Computed values

GGA-PBEsol predicts that manganese(II) sulfide (Cmc2$_1$, orthorhombic) ([001] axis strained uniaxially by +0.5%) has a maximum spin magnetic moment on a single atom of 3.877 μB, an E$_{strain}$ of 0.086 meV atom⁻¹ and a tension-positive uniaxial stress of 0.294 GPa. In experiments on unstrained MnS (α, Fm-3m), the ordered moment is 5 μB (for Mn, 4.2 K).

WC gives Al$_6$HgZn (P4/mmm, tetragonal) (remark: doubtful: it includes the strain energy of another functional's geometry) a ΔE$_f$ of -0.1 eV/atom.

LAK predicts that zirconium germanate (P-4m2, tetragonal) (remark: doubtful) has a harmonic mean of the directional hole effective masses of 1.565 mₑ.

PET-OMat-S (machine-learned potential) predicts that Ti3Co3GeSi2 (P-6) (-2.4% uniaxial strain along [1-100]) has an E$_{strain}$ of 5.171 meV atom⁻¹ and a tension-positive uniaxial stress of -5.237 GPa.